Simulation summary

At the r²SCAN level, an interstitial O2 molecule in amorphous In-Ga-Zn oxide (In:Ga:Zn = 2:1:3) (Fermi level at the conduction band minimum, against O2 gas) (remark: a learned potential made the glass; not checked against measurements, and a related check on crystals missed; without dispersion) shows a standard deviation of the defect formation energy over void-adjacent sites (q = 0) of 0.53 eV, a standard deviation of the defect formation energy over void-adjacent sites (q = -1) of 0.38 eV and a standard deviation of the defect formation energy over void-adjacent sites (q = -2) of 0.31 eV.